Calculated properties

Within DFT (PBEsol), Co_5 cluster on monolayer MoTe$_2$ (unreacted with the surface) (remark: the same calculation in r2SCAN+rVV10 missed its lab check; an atom lies within the surface; rests on an intact structure that is metastable against reacting with the surface; the flat form isn't level) is found to have an energy of the non-flat (heaped or upright) geometry referenced to the flat-lying geometry of -1.00 eV. Pd_3/θ-TaN(0001):NH (1 ML, on the next N sites) (unreacted with the surface) was studied in r2SCAN+rVV10 (remark: this method missed its lab check; the program warned about an electronic state; the slab's magnetism may be an artefact; an idealized termination; the flat form isn't level), where its energy of the non-flat (heaped or upright) geometry referenced to the flat-lying geometry equals -0.33 eV. Within r2SCAN+rVV10, Sb cluster with 3 atoms on Rh(111) (unreacted with the surface) (remark: this method missed its lab check; the program warned about an electronic state; the slab's magnetism may be an artefact) is found to have an energy of the non-flat (heaped or upright) geometry referenced to the flat-lying geometry of 3.22 eV. Within RPBE, a 3-atom Mg cluster on the bare TiC(100) surface (unreacted with the surface) (remark: the same calculation in r2SCAN+rVV10 missed its lab check) is found to have an energy of the non-flat (heaped or upright) geometry referenced to the flat-lying geometry of 0.57 eV.